Formula  Symmetry  System  Method  Remark  Result
fluorinated monoclinic HfO2(001), with 7.6 bridging F per nm²  -  C atom (in C4F5; bonded to 2 F and C; one of 2 alike) of reacted hexafluorobutadiene (split into C4F5 (on Hf and O) and F (on Hf)), coverage 0.95 per nm²  r2SCAN on r2SCAN+rVV10 geometries  one of several forms of this termination; the surface is metastable, as it has a lower form; other products may be lower  ground-state q_Bader(C) 1.11 e; net Bader charge of the core-ionized carbon atom, core-hole charge included 0.31 e; core-hole-induced increase in the adsorbate's Bader electron count (overestimates CT) 0.25; spread of the C 1s initial-state shifts across like atoms (highest minus lowest) 0.08 eV
Cl on O's site in amorphous Ga-Zn oxide (Ga:Zn = 1:1)  -  mean over sites, Fermi level at the conduction band minimum, against ½Cl2 and ½O2  DD-PBE0  a learned potential made the glass; not checked against measurements; some of its traps are shallow in r2SCAN, and may ionise in a larger cell  energy of formation for charge state -1 2.07 eV
gaseous Pt(CO)2(thf)  -  name: dicarbonyl(tetrahydrofuran)platinum  ωB97M-V//ωB97X-D3(BJ)  not checked against measurements  vertical ionization energy 8.38 eV; adiabatic ionization energy 7.25 eV; EA_vert 0.18 eV; adiabatic electron affinity (anion is a weakly bound complex of fragments) 0.90 eV; E(neutral) − E(anion) at the optimised anion geometry (weakly bound fragments) 1.21 eV
the reaction AlH3(N(CH3)3)* → AlH3* + N(CH3)3* on Mo(110) precovered with 8.0 Cl per nm²  -  1.12 nm² cell  harmonic transition-state theory on r2SCAN+rVV10//rev-vdW-DF2  the same calculation in rev-vdW-DF2 missed its lab check on clean surfaces' barriers; the barrier may be too high, as the path starts above the reactants' lowest state; the layer rearranges into a higher form than its reference, and a lower one may exist; only an estimate, as no saddle converged; may be too fast, as any rise to the separated fragments isn't counted  log10 of the reactive uptake coefficient at 300 °C, excluding site blocking by the layer -7.5
attack of two HF on the Si–O bond of Si(NH2)2(OH)–OSiH3 (SiON cluster model) in water  -  3 further explicit waters, etchant at 1 mol/L, its parts already together, associative path  PBE0-D3(BJ)/SMD//B3LYP-D4  this method missed its lab check; probably overstates the barrier, as another protonated group would leave first  Δ‡G at 25 °C (greatest increase from the reactants or any preceding local minimum, counting those off the path) 82.3 kJ/mol; log10 of the Eyring rate constant per bond (s⁻¹) at 25 °C and 1 M preassociated etchant -1.6
m-ZrO2  -  C_i defect, net spin 0 μB at charge +4 and 1 μB at charge +3, in a metastable form at charge +4  HISS + one-dimensional multiphonon theory with HSE06 coupling  one charge is never the lowest (negative U); the host also self-traps holes; the repulsion is overstated; depends on where the coupling is taken; such values missed their lab check badly, and real capture can be far faster  direct NMP hole capture cross section, 300 K, charge state +3 7.2e-22 cm²
single Pt atom adsorbed on Ag(111) at a biaxial strain of −3%  -  -  GGA-PBEsol  not checked against measurements  lowest hopping diffusion barrier 0.040 eV
amorphous In-Zn-O with In:Zn = 1:2  -  O atom (neighbours Zn at 1.94 Å (which has 5 O), In at 2.08 Å (6 O), In at 2.08 Å (5 O); 3.18 Å from the defect) at an O vacancy holding one H (charge -1; as H on metal; the missing O was bonded to 3 Zn; nearest metals Zn at 1.7 Å, Zn at 1.7 Å, Zn at 2.8 Å, Zn at 3.1 Å and In at 3.1 Å)  HSE06 on r2SCAN geometries  such values missed their lab check; a learned potential made the glass; it may ionize in a larger cell; metals trap two of the electrons, and in HSE06 such forms are almost never as stable as charge +1; includes a lasting rearrangement of the glass  ¹⁷O C_Q 4.80 MHz; quadrupolar asymmetry 0.38
α-Al2O3  R-3c  C_O-Zn_Al associate, charge -1, spin 1, about C1 symmetry, nucleus: C with 3 Al at 1.91 to 2.07 Å and 1 Zn at 2.14 Å, part of the defect and with the most spin  PBEsol on HSE06 geometries  -  isotropic HFCC for ¹³C 29.5 MHz; b(¹³C) (where A∥ = a + 2b) -31.3 MHz; site spin magnetisation (Voronoi-cell integration) 1.317 electrons
Sb(N(CH3)2)3 + SiH4 → Sb(N(CH3)2)2(SiH3) + HN(CH3)2 (silylation, gas phase)  -  -  ωB97X-D3(BJ)  -  length of the reacting Sb–N bond in the first reactant 2.01 Å; BO_Mayer(Sb–N) of the reacting bond in reactant 1 0.89; Hirshfeld charge of Sb in the first reactant 0.45 e; internuclear distance of the reacting H–Si bond in the second reactant 1.48 Å; Mayer's bond order for the reacting hydrogen-silicon bond in the second-listed reactant 0.96
W(110)/a-Al2O3/W(110) MIM structure with 6.2 added oxygen atoms per nm²  -  Al atom (bonded to 4 O at 1.75 to 1.91 Å and 1 F at 1.81 Å; bonded to the added F; 3.0 Å into the amorphous Al2O3 from the electrode's outer plane) at F on O's site (1.8 Å into the amorphous Al2O3 from the electrode's outer plane) in a stack  r²SCAN  one small model of the interface; the stack has a lower, rebuilt form; includes a wider rearrangement of the stack; atoms move off their sites  q_Bader(Al) in the ground state 2.59 e; number of screening electrons drawn onto the core-hole atom in states within roughly 1 eV of the Fermi energy 0.02
NiSi2  Fm-3m  vacancy-mediated Hf diffusion, on Ni's site, paired with a vacancy of Ni  r²SCAN  this method missed its lab check  activation energy of diffusion at a fixed vacancy concentration 1.79 eV